Calculations on a dilute Sn solute in CsCl-type iron monosilicide with r²SCAN yield a solution energy of Sn on the Si site of 3.05 eV, a solution energy of Sn on the Si site at saturation of 3.05 eV and a misfit volume of substitutional tin on the silicon sublattice of 9.9 Å3.